When an ordered monolayer of the thiol C8H18S (R-SH → RS* + ½ H2, R = octyl) on (111) face of bare silver (5.56 × 10¹⁴ molecules/cm², 2 per cell) is calculated with rev-vdW-DF2 (remark: not checked against measurements), the work function of the uncoated surface is 4.77 eV.
We ran optB88-vdW on rev-vdW-DF2 geometries on an ordered monolayer of the thiol C12H26S (R-SH → RS* + ½ H2, R = dodecyl) on (110) face of bare molybdenum (4.09 × 10¹⁴ molecules/cm², 2 per cell) (remark: not checked against measurements; noisy by about 0.05 eV) and found that its work function of the uncoated surface is 4.86 eV.